We ran isotropic Eliashberg theory in PBEsol on RhBe (Pm-3m, No. 221) and found that its superconducting Tc within the isotropic approximation to Eliashberg theory is 0.2 K.
We ran isotropic Eliashberg theory in PBEsol on Na2Pb5Sn (P4/mmm, No. 123) and found that its superconducting Tc within the isotropic approximation to Eliashberg theory is 4.7 K.